[PBEsol] Ca2In3As3 (space group P4mm): formation energy from the elements = -0.46 eV/atom